Simulation summary

diffusion of the pair of substitutional Zr and a vacancy on Al sites along the Σ5 (310)[001] symmetric tilt grain boundary in CsCl-type IrAl
functional: DFT-PBEsol
remark: not checked against measurements; a path might leave an antisite behind
barrier height for diffusive migration along [1-30]: 5.78 eV
lowest-direction migration energy relative to bulk: 0.02 eV
migration barrier in the easiest direction minus the bulk's, plus the segregation energy: -2.08 eV

CH3CH2CH2CH3(ads) → CH3CH2CH2CH2(ads) + H(ads) on Al-terminated Ni2Al3(10-11)
functional: r²SCAN+rVV10//rev-vdW-DF2
remark: not checked against measurements
ΔE of reaction with adsorbates at infinite separation: -0.44 eV

wet chemical oxidation of the Si-Si bond of SiHF2-SiH3 (Si cluster model) with aqueous H2SO5, stepwise oxidation mechanism, with 3 additional explicit waters, etchant as a preformed complex at 1 M
functional: LC-ωPBE-D3(BJ)/SMD//B3LYP-D4
remark: this method missed its lab check; the change with temperature is unreliable
base-10 logarithm of the per-bond Eyring rate in s⁻¹ at 80 °C and a pre-associated etchant concentration of 1 mol L⁻¹: -1.0
base-10 logarithm of the per-bond Eyring rate in s⁻¹ at 130 °C and a pre-associated etchant concentration of 1 mol L⁻¹: -0.5

HBr on a GaN(10-10) slab terminated by one NH2 per top Ga atom and one H per top N atom, intact molecule, surface coverage 1.01 nm^-2
functional: HSE06-D3//r²SCAN+rVV10
remark: not checked against measurements; at best metastable, as a reacted form is lower in r2SCAN+rVV10
adsorption energy, defined as E(adsorbate/surface) − E(surface) − E(free adsorbate): -0.30 eV

quartz (SiO2) (space group P3_221, trigonal), defect pair of a Na interstitial and a B-on-Si substitution, ground-state configuration in each charge state
functional: DFT-r2SCAN
remark: not checked against measurements
minimum principal component of the elastic dipole tensor for q = 0 (positive = expansive): -3.7 eV
median of the three elastic dipole tensor eigenvalues for the defect with charge 0 (positive when the crystal tends to expand): -2.0 eV
highest principal component of the elastic dipole tensor, P_max (charge state 0, positive for expansion of the host): 5.3 eV

Ta(CH3O)5 on N-terminated ε-TaN(10-11)
functional: detailed balance with unit sticking on r²SCAN+rVV10//rev-vdW-DF2
remark: the same calculation in rev-vdW-DF2 missed its lab check on binding energies; some starts fell apart, so it may be short-lived
log10 of the desorption rate constant in s⁻¹ at 200 °C: -31.9
log10 of the desorption rate constant in s⁻¹ at 300 °C: -22.5
log10 of the desorption rate constant in s⁻¹ at 400 °C: -15.9

amorphous Si3N4 (NH2: 4.3 nm⁻², NH: 4.3 nm⁻²), C atom (in C11H20O2; bonded to 3 H and C; one of 6 alike) of reacted 2,2,6,6-tetramethyl-3,5-heptanedione (enol) (inserted into a surface Si-N bond), surface concentration Γ = 0.43 nm⁻²
functional: r²SCAN ΔSCF on r²SCAN+rVV10 geometries
remark: not checked against measurements; one small patch, and a learned potential made the glass; the surface is metastable, as it has a lower form; other products may be lower
core-level C 1s binding-energy shift (relative to C bonded to 3 H and C in gaseous Hthd, a mean over 6 such atoms): -1.75 eV
initial-state part of the C 1s shift (relative to C bonded to 3 H and C in gaseous Hthd, a mean over 6 such atoms): -0.60 eV
final-state (screening) part of the C 1s shift (relative to C bonded to 3 H and C in gaseous Hthd, a mean over 6 such atoms): -1.15 eV

fluorinated (111)-oriented slab of bixbyite In2O3 with 3.4 × 10¹⁴ fluorine atoms per cm², ligand transfer F* + Hacac → acac* + HF, which hands acac to a top In atom (originally bonded to 3 O and 3 F), surface area of 1.78 nm² per cell
functional: ωB97M-V//r²SCAN+rVV10
remark: not checked against measurements
relative energy of the most stable bound configuration found, referenced to the separated reactants: -1.48 eV

Mo–N(CH3)2 bond scission step Mo((CH3)3CN)2(N(CH3)2)2* → Mo((CH3)3CN)2(N(CH3)2)* + N(CH3)2* on an Mo(321) surface carrying 7.8 O atoms nm⁻², in-plane cell area 1.67 nm²
functional: harmonic transition-state theory on rev-vdW-DF2
remark: this method missed its lab check on clean surfaces' barriers; the layer rearranges into a higher form than its reference, and a lower one may exist; may be too fast, as any rise to the separated fragments isn't counted
log10 of the reactive sticking coefficient at 300 °C, neglecting site blocking by the layer: 0.0

the aqueous oxidation of the Si-Si bond of SiF3-SiH2PH2 (a cluster model of phosphorus-doped silicon) by peracetic acid, 3 further explicit waters, etchant at 1 mol/L, multistep oxidation
functional: r²SCAN-D4/SMD//B3LYP-D4
remark: this method missed its lab check
overall free-energy barrier ΔG‡ (25 °C, largest climb from the reactants or any earlier minimum): 26.2 kJ mol⁻¹
per-bond log10 TST rate (rate in s⁻¹) for 1 M etchant at T = 25 °C: 8.2

Ti diffusion along the Σ5 (001) twist grain boundary in fcc Rh
functional: RPBE
remark: the same calculation in r2SCAN missed its lab check; may depend on the cell's width
diffusion barrier of the Ti interstitial or interstitialcy along [310]: 0.64 eV
diffusion barrier of the Ti interstitial or interstitialcy along [-130]: 0.64 eV

Mg diffusion along the Σ3 (111)[1-10] symmetric tilt grain boundary in fcc Cu
functional: DFT-PBEsol
remark: the same calculation in r2SCAN missed its lab check
energy of the segregated solute minus that at its most stable site in bulk Cu: 0.00 eV

wurtzite AlN, defect pair of a S-on-N substitution and a Ga-on-Al substitution, charge 0, spin 1/2, about Cs symmetry, nucleus: Al with 4 N at 1.89 to 1.92 Å, 2.64 Å from the atom with the most spin, mean of 2 alike
functional: PBEsol on HSE06 geometries
remark: the sign means little, as η is near 1
aluminum-27 nuclear quadrupole coupling eQV_zz/h: -2.00 MHz

pristine Si(100) in the p(2×2) buckled-dimer reconstruction after an uptake of 8.5 Br atoms nm⁻², recoil ejection of SiBr3 from the surface, COM kick to SiBr3 along the outward normal, 1 Si-Si bond to slab, group's Si at depth 1.48 Å from topmost atom, A_cell = 1.18 nm², T = 0 K
functional: r²SCAN molecular dynamics
remark: not checked against measurements; may be off, as the trajectory didn't conserve energy well
estimated kinetic energy of outward center-of-mass motion of escaped SiBr3 for a recoil of 2.623 eV: 0.10 eV

amorphous In-Ga-Zn oxide (In:Ga:Zn = 3:2:1), O atom (bonded to 2 In and 1 Ga; 2.87 Å from the defect) at an O vacancy holding two H (charge 0; as two H on metals; the missing O was bonded to 2 In, 1 Ga and 1 Zn; nearest metals Zn at 1.7 Å, Ga at 2.0 Å, In at 2.8 Å, In at 2.8 Å and In at 3.2 Å)
functional: LAK on r²SCAN geometries
remark: such values missed their lab check; a learned potential made the glass; includes a lasting rearrangement of the glass
C_Q (e²qQ/h) of ¹⁷O: 3.50 MHz

indium gallium oxide (amorphous, 1 In per 2 Ga), Ga atom (bonded to 5 O; 3.61 Å from the defect) at an O vacancy (charge 0; the missing O was bonded to 3 Ga; nearest metals Ga at 1.5 Å, Ga at 1.6 Å, Ga at 2.6 Å, In at 3.1 Å and Ga at 3.4 Å)
functional: HSE06 on r²SCAN geometries
remark: such values missed their lab check; a learned potential made the glass
C_Q(⁷¹Ga): -17.5 MHz